First-principles data

formula; symmetry; system; functional; result
TiNbMoS6; -; freestanding sheet; r2SCAN; "mean NN distance 2.422 Å; vertical height h between the lowest and highest atoms 3.051 Å; lattice constant a 5.722 Å; Ti–neighbour distance averaged over the 6 closest atoms 2.456 Å; Nb–neighbour distance averaged over the 6 closest atoms 2.460 Å"
pyrite-type palladium pernitride; -; -; r2SCAN; lattice constant a 5.055 Å
Mg2Ir5B2Ge; P4/mbm, #127; -; r²SCAN+SOC; N(E) within ~0.4 eV of EF 0.153 states/eV per atom
In2Ga3Al2P7; R3m, #160; point defect Ge_Al (site 1 of 2), with 16.7% germanium; TPSSh; maximum atom-resolved spin moment 0.126 Bohr magnetons